Calculated properties

triclinic Sn(PF6)F in #1
functional: r2SCAN+rVV10
avg. Bader vol. (Sn): 20.4 Å3
avg. Bader vol. (P): 2.1 Å3
avg. Bader vol. (F): 12.6 Å3

Cr3Ni13 in Amm2
functional: r²SCAN
avg. Bader vol. (Cr): 9.9 Å3
avg. Bader vol. (Ni): 11.2 Å3

monoclinic SrMg3Ag9 in #12
functional: r²SCAN
avg. Bader vol. (Sr): 19.5 Å3
avg. Bader vol. (Mg): 6.6 Å3
avg. Bader vol. (Ag): 24.0 Å3

orthorhombic Ca2Ag4Ga5 in #71
functional: r²SCAN
avg. Bader vol. (Ca): 14.4 Å3
avg. Bader vol. (Ag): 21.7 Å3
avg. Bader vol. (Ga): 21.0 Å3

C15H12N2O2 in P21
functional: r2SCAN+rVV10
avg. Bader vol. (C): 9.9 Å3
avg. Bader vol. (H): 6.4 Å3
avg. Bader vol. (O): 16.0 Å3
avg. Bader vol. (N): 12.7 Å3

MnSb2O4 in P42/mbc
functional: r2SCAN+U
avg. Bader vol. (Mn): 9.6 Å3
avg. Bader vol. (Sb): 23.9 Å3
avg. Bader vol. (O): 14.5 Å3

monoclinic NaV(HPO4)2 in #15
functional: r2SCAN+U
avg. Bader vol. (Na): 9.8 Å3
avg. Bader vol. (V): 7.9 Å3
avg. Bader vol. (H): 1.4 Å3
avg. Bader vol. (P): 2.8 Å3
avg. Bader vol. (O): 15.9 Å3

triclinic CrSi4O10 in #2
functional: r2SCAN+U
avg. Bader vol. (Cr): 7.8 Å3
avg. Bader vol. (Si): 2.7 Å3
avg. Bader vol. (O): 17.4 Å3

orthorhombic Sc3RhZn in #63
functional: r²SCAN
avg. Bader vol. (Sc): 14.2 Å3
avg. Bader vol. (Rh): 29.9 Å3
avg. Bader vol. (Zn): 22.7 Å3

rhombohedral ZnZr4S8 in #166
functional: r²SCAN
avg. Bader vol. (Zn): 12.0 Å3
avg. Bader vol. (Zr): 12.7 Å3
avg. Bader vol. (S): 27.4 Å3

tetragonal Ba2Ag4Bi3Sb in #115
functional: r2SCAN+rVV10
avg. Bader vol. (Ba): 28.8 Å3
avg. Bader vol. (Ag): 23.6 Å3
avg. Bader vol. (Bi): 33.1 Å3
avg. Bader vol. (Sb): 31.8 Å3

monoclinic Ca11Zn6Sb12 in #12
functional: r2SCAN+rVV10
avg. Bader vol. (Ca): 14.9 Å3
avg. Bader vol. (Zn): 18.3 Å3
avg. Bader vol. (Sb): 42.6 Å3

monoclinic Ta4CSe5 in #12
functional: r²SCAN
avg. Bader vol. (Ta): 13.2 Å3
avg. Bader vol. (C): 11.8 Å3
avg. Bader vol. (Se): 25.9 Å3

orthorhombic LiTl2AgTe2 in #72
functional: r2SCAN+rVV10
avg. Bader vol. (Li): 3.9 Å3
avg. Bader vol. (Tl): 32.5 Å3
avg. Bader vol. (Ag): 21.0 Å3
avg. Bader vol. (Te): 40.4 Å3

orthorhombic BaCa4Pd2 in #46
functional: r²SCAN
avg. Bader vol. (Ba): 39.4 Å3
avg. Bader vol. (Ca): 25.0 Å3
avg. Bader vol. (Pd): 50.9 Å3

CaNi2Al in Pmmn
functional: r²SCAN
avg. Bader vol. (Ca): 14.8 Å3
avg. Bader vol. (Ni): 22.6 Å3
avg. Bader vol. (Al): 11.4 Å3

rhombohedral Sc4Pt2Al in #166
functional: r²SCAN
avg. Bader vol. (Sc): 11.8 Å3
avg. Bader vol. (Pt): 36.1 Å3
avg. Bader vol. (Al): 19.4 Å3

monoclinic Ag8Zn2Sn in #12
functional: r²SCAN
avg. Bader vol. (Ag): 18.8 Å3
avg. Bader vol. (Zn): 13.5 Å3
avg. Bader vol. (Sn): 21.2 Å3

orthorhombic FeNiAl5 in #38
functional: r²SCAN
avg. Bader vol. (Fe): 30.3 Å3
avg. Bader vol. (Ni): 24.2 Å3
avg. Bader vol. (Al): 8.3 Å3

tetragonal YScCu2 in #123
functional: r²SCAN
avg. Bader vol. (Y): 15.8 Å3
avg. Bader vol. (Sc): 12.5 Å3
avg. Bader vol. (Cu): 23.6 Å3

RhPdGa2 in P4/mmm
functional: r²SCAN
avg. Bader vol. (Rh): 16.6 Å3
avg. Bader vol. (Pd): 16.3 Å3
avg. Bader vol. (Ga): 11.6 Å3

orthorhombic K2SrF4 in #55
functional: r²SCAN
avg. Bader vol. (K): 19.3 Å3
avg. Bader vol. (Sr): 17.4 Å3
avg. Bader vol. (F): 18.0 Å3

tetragonal Rh2CrSn in #123
functional: r²SCAN
avg. Bader vol. (Rh): 17.5 Å3
avg. Bader vol. (Cr): 10.8 Å3
avg. Bader vol. (Sn): 15.5 Å3

BaCrS2 in P4/nmm
functional: r²SCAN
avg. Bader vol. (Ba): 27.0 Å3
avg. Bader vol. (Cr): 12.0 Å3
avg. Bader vol. (S): 29.2 Å3